First-principles data

ordered MoSe0.5Te1.5 [P2/m, No. 10], two-dimensional crystal, 1-layer
functional: MS-PBEl
remark: doubtful
ionization potential: 4.82 eV

Zr4C2SbAs [P-6m2, No. 187], neutral Zr antisite on the As site, 32 atoms per supercell
functional: PBEsol
density of states within about 0.4 eV of the Fermi level: 0.457 states/eV per atom

AsP3 [Pm, No. 6], two-dimensional crystal, 3 monolayers
functional: HSE06+D3(BJ)
calculated band gap: 1.39 eV

Ba2OsHO6 [Cm, No. 8], K replacing Ba, on 1 of 10 sublattice sites
functional: r²SCAN
remark: not the ground state
calculated widest gap near the Fermi level: 1.194 eV
calculated gap between filled and empty levels: 0.000 eV

Au8Cu3 [C2/m, No. 12], neutral Au vacancy (site 4 of 4), 33-atom cell, Cu-rich growth conditions
functional: HSE06
remark: doubtful: it includes the strain energy of another functional's geometry
formation energy: 0.71 eV

LaZnAl2Si [I4mm], neutral La vacancy, 25-atom cell
functional: r²SCAN
mean outward shift of the defect site's first shell of neighbours: -0.019 Å
largest shift of a host atom: 0.038 Å

MgCu2SiSe4 [Pmn21], B substituting for Cu, 1 in 8
functional: r2SCAN+SOC
remark: doubtful: it includes the strain energy of another functional's geometry
substitution energy: 3.37 eV

Mg3Pb4S7 [R-3m, No. 166], neutral S vacancy (site 4 of 4), 42-atom host supercell, chemical potentials taken from the elemental phases
functional: PET-MAD-S 1.6 (machine-learned potential)
formation energy: 3.62 eV